Calculated properties

Compound  Space group  Method  Energy of formation [eV per atom]
Sc6FeCoAg4  Amm2, #38  HSE06  -0.1